Computed values

amorphous Si3N4 with 4.3 NH2 and 4.3 NH per nm², reaction N-H* + HfCp(NMe2)3 → N-Hf(C5H5)(NMe2)2* + HNMe2 (HfCp(NMe2)3 = (cyclopentadienyl)tris(dimethylamido)hafnium) at a full inhibitor layer of butanoic acid (bound by nPrCOOH + NH2* → C4H7O2* + NH3; 4.3 per nm²), 1.16 nm² cell; rev-vdW-DF2//r²SCAN+rVV10 (remark: not checked against measurements; from a constrained structure, not a true saddle; its edge-sharing tetrahedra may be unusually reactive; one patch of a glass that a learned potential made; the slab has a lower form); transition-state energy (relative to the separated reactants) 5.10 eV; activation barrier (from the adsorbed state) 5.88 eV; shift of the transition-state energy by the inhibitor (inhibited less uninhibited surface, each at its best site) 5.40 eV
bare Ru(0001), reaction MoCl5 → MoCl5* (between the inhibitors) at a full inhibitor layer of ethanol (bound by EtOH → C2H5O* + ½ H2; 5.7 per nm²), 1.57 nm² cell; rev-vdW-DF2//r²SCAN+rVV10 (remark: not checked against measurements; the inhibitors move aside, over an unknown barrier; the top may be a constrained point on the way into the layer); transition-state energy (relative to the separated reactants) -1.10 eV
amorphous SiO<sub>2</sub> with a methylated surface, used as a model of SiOCH, having 2.8 Si-CH<sub>3</sub> and 1.4 OH per square nanometer, reaction O-H* + Ru(EtCp)(dmpd) → O-Ru(EtCp)* + Hdmpd (Ru(EtCp)(dmpd) = (2,4-dimethylpentadienyl)(ethylcyclopentadienyl)ruthenium) at a full inhibitor layer of bis(dimethylamino)dimethylsilane (bound by SiMe2(NMe2)2 + H* → SiC4H12N* + C2H7N; 0.7 per nm²), 1.45 nm² supercell; r²SCAN+rVV10 (remark: not checked against measurements; one patch of a glass that a learned potential made; the slab may have a lower form; the top may be a constrained point on the way into the layer); transition-state energy (relative to the separated reactants) 1.14 eV; shift of the transition-state energy by the inhibitor (inhibited less uninhibited surface, each at its best site) 0.70 eV
TiN(100) (clean surface), reaction [C5H7O2]* + WCl5 → Cl* + [C5H7O2]WCl4* at a full inhibitor layer of acetylacetone (enol) (bound by Hacac → C5H7O2* + ½ H2; 3.4 per nm²), 1.78 nm² supercell; r²SCAN+rVV10 (remark: not checked against measurements); transition-state energy (relative to the separated reactants) 0.26 eV
amorphous HfO2 with 6.7 OH per nm², reaction O-H* + HfCp2Me2 → O-Hf(C5H5)Me2* + CpH (HfCp2Me2 = bis(cyclopentadienyl)dimethylhafnium) at a full inhibitor layer of aniline (bound by aniline + OH* → C6H6N* + H2O; 4.2 per nm²), less one molecule per cell,, 1.19 nm² cell; rev-vdW-DF2//r²SCAN+rVV10 (remark: not checked against measurements; a surface atom is drawn up, over an unknown barrier; an unconfirmed saddle; one patch of a glass that a learned potential made); transition-state energy (relative to the separated reactants) 1.98 eV; activation barrier (from the adsorbed state) 2.66 eV; shift of the transition-state energy by the inhibitor (inhibited less uninhibited surface, each at its best site) 1.76 eV
glassy MgSiO<sub>3</sub>, reaction Si-O + HF → Si-F + H-O of one molecule with one Si-O bond, for cleavage of one typical Si–O bond of length 1.7 Å, Si center bound to 4 O, departing O bound to 2 Si and 1 Mg, angles at O of 110° and 111° to the bond; r²SCAN on r²SCAN+rVV10 geometries (remark: barely checked against measurements; a learned potential made the glass; other bonds change too; probably about 0.2 eV too low, to judge by coupled cluster on molecules; the search is unsure in glasses with a metal); transition-state energy (relative to the free gas and the empty glass) 1.61 eV; activation barrier (from the molecule's lowest state beside the bond) 0.21 eV
clean W(110) surface, reaction Mo(cht)(CO)3 → Mo(cht)(CO)3* (between the inhibitors; Mo(cht)(CO)3 = tricarbonyl(cycloheptatriene)molybdenum) at a full inhibitor layer of bis(dimethylamino)dimethylsilane (bound by SiMe2(NMe2)2 → SiC4H12N* + C2H6N*; 1.3 per nm²), 1.48 nm² supercell; rev-vdW-DF2//r²SCAN+rVV10 (remark: not checked against measurements; the inhibitors move aside, over an unknown barrier; the top may be a constrained point on the way into the layer); transition-state energy (relative to the separated reactants) 1.42 eV; activation barrier (from the adsorbed state) 1.93 eV
amorphous Al<sub>2</sub>O<sub>3</sub> with 7.2 OH per 100 Å² of surface, reaction O-H* + MoCl5 → O-MoCl4* + HCl at a full inhibitor layer of methanethiol (bound by MeSH + OH* → CH3S* + H2O; 4.5 per nm²), 1.11 nm² supercell; HSE06-D3(BJ)//r²SCAN+rVV10 (remark: not checked against measurements; one patch of a glass that a learned potential made; the slab has a lower form); transition-state energy (relative to the separated reactants) 0.52 eV; activation barrier (from the adsorbed state) 2.19 eV; shift of the transition-state energy by the inhibitor (inhibited less uninhibited surface, each at its best site) 1.97 eV; reaction energy (from the separated reactants to the adsorbed products) -1.04 eV; reaction energy (from the separated reactants to the separated products) -0.64 eV
bare Cu(111), reaction [C4H10N]* + Ru(EtCp)2 → EtCp* + [C4H10N]Ru(EtCp) (Ru(EtCp)2 = bis(ethylcyclopentadienyl)ruthenium) at a full inhibitor layer of butylamine (bound by BuNH2 → C4H10N* + ½ H2; 6.1 per nm²), less one molecule per cell,, 1.48 nm² cell; rev-vdW-DF2//r²SCAN+rVV10 (remark: not checked against measurements; a higher saddle may lie on the way; an inhibitor lifts off the surface, over an unknown barrier; from a constrained structure, not a true saddle; includes a rearrangement of the surface; the reference layer relaxed to a lower form; the top may be a constrained point on the way into the layer); transition-state energy (relative to the separated reactants) 2.17 eV; activation barrier (from the adsorbed state) 2.84 eV
hydroxylated m-ZrO<sub>2</sub>(-111) with 4.5 × 10¹⁴ bridging OH/cm², reaction Ru(tmm)(CO)3 → Ru(tmm)(CO)2* + CO (Ru(tmm)(CO)3 = tricarbonyl(trimethylenemethane)ruthenium) at a full inhibitor layer of butanal (bound by butanal + H* → C4H9O*; 3.0 per nm²), less one molecule per cell,, 1.33 nm² supercell; r²SCAN+rVV10 (remark: not checked against measurements); transition-state energy (relative to the separated reactants) 0.88 eV; activation barrier (from the adsorbed state) 1.86 eV; shift of the transition-state energy by the inhibitor (inhibited less uninhibited surface, each at its best site) 0.18 eV; reaction energy (from the separated reactants to the adsorbed products) 0.68 eV; reaction energy (from the separated reactants to the separated products) 0.72 eV
bare Pt(111), reaction Ru(PhEt)(Et-chd) → C16H21Ru* + H* (by C-H scission; Ru(PhEt)(Et-chd) = (1-ethyl-1,4-cyclohexadiene)(ethylbenzene)ruthenium), 1.07 nm² cell; optB88-vdW//r²SCAN+rVV10 (remark: r2SCAN+rVV10 missed its lab check on barriers; crowded by its periodic images; its electronic state is in doubt); transition-state energy (relative to the separated reactants) -1.99 eV
OSG (SiCOH) with two methyl groups per three Si atoms (modeled as Si<sub>27</sub>C<sub>18</sub>O<sub>45</sub>H<sub>54</sub>), reaction Si-O + CH3OH → Si-OCH3 + H-O of one molecule with one Si-O bond, for one 1.63 Å Si–O bond chosen for its low-energy transition state, attacked Si coordinated by 4 O, leaving O by 2 Si, Si–O–Si angle 134°; r²SCAN on r²SCAN+rVV10 geometries (remark: barely checked against measurements; the glass is a bond-switching model; probably about 0.2 eV too low, to judge by coupled cluster on molecules); transition-state energy (relative to the free gas and the empty glass) 1.15 eV; activation barrier (from the molecule's lowest state beside the bond) 1.37 eV